First-principles data

| Compound | Space group | System | Method | Surface energy γ [J m-2] |
|---|---|---|---|---|
| PtTe₆(31̄2̄1) | No. 148 | - | r²SCAN+rVV10 | 0.39 |
| Ca₃Te₂Se(213̄0) | No. 194 | - | r²SCAN+rVV10 | 0.70 |
| (NH₄)₂CsAgZn₄F₁₂(021) | No. 6 | - | DFT-r2SCAN | 0.47 |
| Al₅As₃S₃(101̄) | No. 4 | - | r²SCAN+rVV10 | 0.67 |
| lithium borocarbide (LiBC) | No. 64 | (100) face | DFT-r2SCAN | 0.45 |
| AgZnInSe₃(010) | No. 8 | - | r²SCAN+rVV10 | 0.46 |
| Ca₄LaAsTe₄(110) | No. 87 | - | r²SCAN+rVV10 | 0.59 |
| Sr₂CoSb₂(101) | No. 122 | - | r²SCAN+rVV10 | 0.75 |